DFT results

Crystal, Space group, System, Functional, Remark, Heat of formation [eV atom⁻¹], experiment
HfMgO6PbSr, "Pmm2, no. 25", -, SevenNet-0+D3(BJ) (machine-learned potential), -, -2.37, -
cubic perovskite O3PbTi, -, started as Pmmm, r²SCAN, -, -2.52, "O3PbTi (distorted CaTiO3 type, P4mm): formation enthalpy = -286.5 kcal/mol (298 K)"
Co4PbZn, "P-6m2, no. 187", -, GGA-PBE, -, 0.42, -
Co3Mn3Pt2, "P-4m2, no. 115", -, GGA-PBE, -, -0.06, -
CoCu2Pt2, "R3m, no. 160", -, PET-OMat-S (machine-learned potential), -, -0.06, -
CoIrNiRuSi8, "Pmm2, no. 25", -, GGA-PBE, doubtful: it includes the strain energy of another functional's geometry, -0.35, -
RuPdGeSi, P4mm, -, GGA-PBE, -, -0.32, -
GeNi4Si, "P-6m2, no. 187", -, SevenNet-0 (machine-learned potential), -, -0.39, -
C3Ge3Si4Sn2, "P3m1, no. 156", -, GGA-PBE, doubtful: it includes the strain energy of another functional's geometry, 0.45, -
O6Pb2RuSn, "P4/mmm, no. 123", -, SevenNet-0 (machine-learned potential), -, -1.16, -
Ge2SiSn, "Cm, no. 8", -, GGA-PBEsol, -, 0.08, -
AlGaN2, "R-3m, no. 166", -, GGA-PBEsol, -, -0.79, -
Ag2InGaO4, C2/m, -, r²SCAN, -, -1.30, -
O6PbSr2Zr, "C2/m, no. 12", -, DFT-LDA, doubtful: it includes the strain energy of another functional's geometry, -2.90, -
CuNi, "P-3m1, no. 164", -, GGA-PBEsol, -, 0.03, -
Ag12SbSn3, "Pmm2, no. 25", -, GGA-PBE, -, -0.01, -
Bi2Na2SeTe3, "Imm2, no. 44", -, GGA-PBE, -, -0.53, -
In3N8V3, "P-6, no. 174", -, GGA-PBEsol, doubtful: it includes the strain energy of another functional's geometry, -0.47, -
GeO2, "I4/mmm, no. 139", -, GGA-PBEsol, -, -1.59, "GeO2 (hexagonal, P3121): formation enthalpy = -1.929 eV/atom (298 K)"
HfNaO6ScTi, "F-43m, no. 216", -, MACE-MPA-0 (machine-learned potential), -, -2.88, -
Ag3Bi2SbSe6, P-3m1, -, SevenNet-l3i5 (machine-learned potential), -, -0.24, -
C2CrTa, "P4/mmm, no. 123", -, rSCAN, -, -0.35, -
Ge5N8Sn, "I-4, no. 82", -, DFT-LDA, doubtful, -0.25, -
CsCl-type HgMn, -, -, DFT-LDA, doubtful: it includes the strain energy of another functional's geometry, 0.51, formation enthalpy = -0.0217 eV/atom
CdZnAsI, R3m, -, PBEsol+D3, -, -0.22, -
C2HfTi, "R-3m, no. 166", -, GGA-PBE, -, -0.91, -
BiS2Sb, "P3m1, no. 156", -, vdW-DF-cx, doubtful: it includes the strain energy of another functional's geometry, -0.38, -
GaSb2Tl, "P4/mmm, no. 123", -, SCAN, -, 0.18, -
CdS3Sn3Te, "Pmm2, no. 25", -, r²SCAN, doubtful: it includes the strain energy of another functional's geometry, -0.37, -
NbY, "R-3m, no. 166", -, GGA-PBEsol, -, 0.49, -
CoPtNi, P3m1, -, PW91, doubtful: it includes the strain energy of another functional's geometry, 0.02, -
N2SiZn, "P3m1, no. 156", -, DFT-LDA, -, -0.81, -